[r2SCAN] ZrO2 (polar orthorhombic, No. 29) doped with Sc and V on 6.25% and 6.25% of the cation sites respectively, no applied stress, one quasirandom Zr28Sc2V2O64 supercell, single-domain homogeneous reversal by way of the T phase (P4_2/nmc) (remark: the same calculation in r2SCAN+rVV10 missed its lab check; real films switch at far lower fields): intrinsic coercive field from the maximum slope of the switching path, forward = 7.9 MV/cm, theoretical intrinsic coercivity from the steepest slope of the polarization-reversal path, backward = 7.6 MV/cm
[r2SCAN] wurtzite Al0.75Sc0.25N with hafnium substituted on 6.25% of cation sites and a compensating cation-vacancy concentration of 2.08% of cation sites, (0001) layer under equibiaxial strain of 0%, one Al32Sc12Hf3N48 special quasi-random cell, domain-wall-free polarity inversion through the h-BN-like layered structure (remark: the same calculation in r2SCAN+rVV10 missed its lab check; real films switch at far lower fields): intrinsic coercive field from the maximum slope of the switching path, forward = 20.9 MV/cm, theoretical intrinsic coercivity from the steepest slope of the polarization-reversal path, backward = 20.3 MV/cm
[r²SCAN+rVV10] La-doped polar orthorhombic ZrO2 (Pca2₁) with La on 6.25% of cation sites and charge-compensating vacancies on 1.56% of O sites, (001) film, +1% biaxial strain, Zr30La2O63 SQS cell, homogeneous polarization switching with polar and spacer layers interchanged (remark: this method missed its lab check; real films switch at far lower fields): intrinsic coercive field from the maximum slope of the switching path, forward = 8.4 MV/cm, theoretical intrinsic coercivity from the steepest slope of the polarization-reversal path, backward = 18.0 MV/cm
[r2SCAN] Sc-doped polar orthorhombic HfO2 (Pca2₁) with Sc on 6.25% of cation sites and charge-compensating vacancies on 1.56% of O sites, Hf30Sc2O63 SQS (one configuration), (111) film strained biaxially by +2%, collective polarization reversal, o-t-o path (remark: the same calculation in r2SCAN+rVV10 missed its lab check; real films switch at far lower fields): intrinsic coercive field from the maximum slope of the switching path, forward = 10.3 MV/cm, theoretical intrinsic coercivity from the steepest slope of the polarization-reversal path, backward = 11.7 MV/cm
[LDA] polar orthorhombic (Pca21) HfO2 with Nd on 6.25% of the cation sites and compensating vacancies on 1.56% of the O sites, (111) film at +2% biaxial strain, one quasi-random Hf30Nd2O63 cell, uniform polarization reversal through the tetragonal structure (remark: the same calculation in r2SCAN+rVV10 missed its lab check; the tetragonal structure is no minimum here, so the path may pass by others; real films switch at far lower fields): intrinsic coercive field from the maximum slope of the switching path, forward = 10.1 MV/cm, theoretical intrinsic coercivity from the steepest slope of the polarization-reversal path, backward = 9.4 MV/cm
[r²SCAN+rVV10] hexagonal wurtzite Al0.67Sc0.33N with 4.17% anion-site P doping, zero external stress, single Al32Sc16P2N46 SQS cell, concerted ferroelectric switching via layered hexagonal geometry (remark: this method missed its lab check; real films switch at far lower fields): intrinsic coercive field from the maximum slope of the switching path, forward = 26.7 MV/cm, theoretical intrinsic coercivity from the steepest slope of the polarization-reversal path, backward = 27.8 MV/cm
[r²SCAN+rVV10] (Ca, Ti)-codoped w-AlN with Ca on 16.7% and Ti on 16.7% of cation sites, (0001) layer under equibiaxial strain of +2%, one Al32Ca8Ti8N48 special quasi-random cell, domain-wall-free polarity inversion through the h-BN-like layered structure (remark: this method missed its lab check; real films switch at far lower fields): intrinsic coercive field from the maximum slope of the switching path, forward = 22.7 MV/cm, theoretical intrinsic coercivity from the steepest slope of the polarization-reversal path, backward = 20.9 MV/cm
[r2SCAN] polar orthorhombic (Pca21) Hf0.75Zr0.25O2 with Ca on 6.25% of the cation sites and compensating vacancies on 3.12% of the O sites, stress-free, one quasi-random Hf23Zr7Ca2O62 cell, uniform polarization reversal with the polar and spacer layers swapping roles (remark: the same calculation in r2SCAN+rVV10 missed its lab check; real films switch at far lower fields): intrinsic coercive field from the maximum slope of the switching path, forward = 10.0 MV/cm, theoretical intrinsic coercivity from the steepest slope of the polarization-reversal path, backward = 5.3 MV/cm
[PBEsol] polar orthorhombic (Pca21) Hf0.5Zr0.5O2 with Sc on 6.25% of the cation sites and Cl on 3.12% of the anion sites, σ = 0, one Hf15Zr15Sc2O62Cl2 SQS supercell, coherent polarization reversal with polar/spacer layer exchange (remark: the same calculation in r2SCAN+rVV10 missed its lab check; real films switch at far lower fields): intrinsic coercive field from the maximum slope of the switching path, forward = 12.8 MV/cm, theoretical intrinsic coercivity from the steepest slope of the polarization-reversal path, backward = 4.9 MV/cm
[PBEsol] (Na, Y)-codoped w-ZnO with Na on 16.7% and Y on 16.7% of cation sites, zero external stress, single Zn32Na8Y8O48 SQS cell, concerted ferroelectric switching via layered hexagonal geometry (remark: the same calculation in r2SCAN+rVV10 missed its lab check; real films switch at far lower fields): intrinsic coercive field from the maximum slope of the switching path, forward = 9.4 MV/cm, theoretical intrinsic coercivity from the steepest slope of the polarization-reversal path, backward = 8.5 MV/cm
[LDA] Hf0.5Zr0.5O2 (polar orthorhombic, No. 29) doped with Ba and Nb on 6.25% and 12.5% of the cation sites respectively, zero pressure, single Hf13Zr13Nb4Ba2O64 SQS realization, uniform (no nucleation or domain walls) switching via Pbcm with through-plane O displacement past the cations (remark: the same calculation in r2SCAN+rVV10 missed its lab check; real films switch at far lower fields): intrinsic coercive field from the maximum slope of the switching path, forward = 14.3 MV/cm, theoretical intrinsic coercivity from the steepest slope of the polarization-reversal path, backward = 15.6 MV/cm
[r²SCAN+rVV10] polar orthorhombic (Pca21) Hf0.5Zr0.5O2 with Ti on 12.5% of the cation sites, (001) film at +2% biaxial strain, one quasi-random Hf14Zr14Ti4O64 cell, uniform polarization reversal with the polar and spacer layers swapping roles (remark: this method missed its lab check; the path passes a structure below both polar states; real films switch at far lower fields): intrinsic coercive field from the maximum slope of the switching path, forward = 28.4 MV/cm, theoretical intrinsic coercivity from the steepest slope of the polarization-reversal path, backward = 21.6 MV/cm
[r²SCAN+rVV10] Al-doped polar orthorhombic Hf0.25Zr0.75O2 (Pca2₁) with Al on 6.25% of cation sites and charge-compensating vacancies on 1.56% of O sites, zero pressure, single Zr23Hf7Al2O63 SQS realization, uniform (no nucleation or domain walls) switching via Pbcm with through-plane O displacement past the cations (remark: this method missed its lab check; real films switch at far lower fields): intrinsic coercive field from the maximum slope of the switching path, forward = 16.7 MV/cm, theoretical intrinsic coercivity from the steepest slope of the polarization-reversal path, backward = 13.3 MV/cm
[r2SCAN] Lu-doped polar orthorhombic ZrO2 (Pca2₁) with Lu on 6.25% of cation sites and charge-compensating vacancies on 1.56% of O sites, biaxially strained (0%) (001) film, single Zr30Lu2O63 SQS, coherent polarization reversal, O-crossing path through Pbcm (cation planes traversed) (remark: the same calculation in r2SCAN+rVV10 missed its lab check; real films switch at far lower fields): intrinsic coercive field from the maximum slope of the switching path, forward = 16.3 MV/cm, theoretical intrinsic coercivity from the steepest slope of the polarization-reversal path, backward = 15.6 MV/cm
[r²SCAN+rVV10] Hf0.5Zr0.5O2 in the polar orthorhombic (Pca2₁) phase with anion-site N (3.12%) and compensating vacancies on 1.56% of the O sites, biaxially strained (-2%) (111) film, single Hf16Zr16O61N2 SQS, coherent polarization reversal, O-crossing path through Pbcm (cation planes traversed) (remark: this method missed its lab check; real films switch at far lower fields): intrinsic coercive field from the maximum slope of the switching path, forward = 17.4 MV/cm, theoretical intrinsic coercivity from the steepest slope of the polarization-reversal path, backward = 17.3 MV/cm
[PBEsol] polar orthorhombic (Pca21) ZrO2 with Ti on 12.5% of the cation sites, (111) film at -2% biaxial strain, one quasi-random Zr28Ti4O64 cell, uniform polarization reversal with oxygen crossing the cation planes, through Pbcm (remark: the same calculation in r2SCAN+rVV10 missed its lab check; real films switch at far lower fields): intrinsic coercive field from the maximum slope of the switching path, forward = 11.5 MV/cm, theoretical intrinsic coercivity from the steepest slope of the polarization-reversal path, backward = 11.1 MV/cm